Calculated properties

MgSc₃In₂ (P3̄m1), (101̄0) facet, 8.6 Å thick
functional: HSE
WF: 3.7 eV

Ca₃RuFe₂O₉ (P3̄m1)
functional: r²SCAN
volume per atom: 11 Å3/atom

Sc₃Cu₇Zn₂ (R3̄m)
functional: HSE
near-Fermi-level density of states (DOS, window half-width ≈ 0.4 eV): 0.521 states/eV per atom

Cs₂MgSnTe₄ (I4̄2m), rubidium-on-cesium substitution, 1 out of 8
functional: DD-r2SCANH
calculated largest E_g near the Fermi energy: 2.335 eV
calculated HOMO-LUMO energy gap ΔE_HL: 2.335 eV

Ti2CoNi2Si4 (P3m1), neutral Ni vacancy (next to 5 Si and 3 Ti), 36-atom cell, from the pure elements
functional: SOGGA
E_form: 2.2 eV

V₄PdAu₃Ni₁₆ (P4̄3m)
functional: r²SCAN
mixing energy relative to VPdNi₄ and VAuNi₄ in the F4̄3m structure: -3.353 meV atom⁻¹

BaLa₂MnS₅ (I4/mcm), lutetium-on-lanthanum substitution, 1 out of 8
functional: B1WC
remark: not the ground state
calculated largest E_g near the Fermi energy: 1.619 eV
calculated HOMO-LUMO energy gap ΔE_HL: 1.619 eV
total spin moment m_s of the cell: 20 μ_B
maximum site-projected spin moment: 4.172 μ_B

K₃CoN₆O₁₂ (Fm3̄), neutral oxygen vacancy defect, calculated in a cell of 44 atoms
functional: HSE
calculated largest E_g near the Fermi energy: 2.744 eV
calculated HOMO-LUMO energy gap ΔE_HL: 2.744 eV